First-principles data

tetragonal CoZrGe2 [#129] by LDA (VWN) → density of states within about 0.2 eV of the Fermi level 0.545 states/eV per atom
monoclinic AgGeSiP3 [#8] by OFR2 → volume 20.0 Å³ per atom
trigonal Al2GaAs3 [#156], -2% (10-10) biaxial strain by r²SCAN → energy relative to the unstrained cell 9.449 meV/atom, mean in-plane stress, positive in tension -3.315 GPa
cubic GaZnNiRu [#216] by r²SCAN → volume 12.6 Å³ per atom
orthorhombic Pb2CdS3 [#71], -1.6% (001) biaxial strain by SCAN → calculated band gap 0.64 eV
rhombohedral SnHfS2 [#166] by PBEsol → lowest optical phonon at the zone centre (negative if imaginary) 29.76 cm⁻¹
orthorhombic ordered PbSe0.6Te0.4 [#71] by MACE-MPA-0 (machine-learned potential) (remark: without LO-TO splitting) → highest zone-center phonon frequency 161 cm⁻¹
monoclinic WLuO4 [#13], +0.8% (010) biaxial strain by r²SCAN → density of states within about 0.4 eV of the Fermi level 0.400 states/eV per atom, energy relative to the unstrained cell 1.393 meV/atom, mean in-plane stress, positive in tension 2.313 GPa
WFe3 [Pm-3m] by r²SCAN+SOC → calculated band gap 0.00 eV
PbSn [Pmna] by PBEsol → volume 38.0 Å³ per atom
triclinic Al5Ag [#1] by MS-B86bl → volume 16.7 Å³ per atom
monoclinic PbP2O6 [#12] by PBEsol (remark: without LO-TO splitting) → highest zone-center phonon frequency 1221 cm⁻¹
tetragonal XeF2 [#139] by HSE06+D3 (remark: without LO-TO splitting) → highest zone-center phonon frequency 521 cm⁻¹
tetragonal ordered Zr0.5Ti0.5Co3Al2 [#139] by PBEsol → bulk modulus 183 GPa
cubic Rh7Ti [#225], +2% (001) biaxial strain by HSE06 → calculated band gap 0.00 eV
HfSnO4 [Cmmm] by LDA (remark: doubtful: it includes the strain energy of another functional's geometry) → formation energy -2.95 eV per atom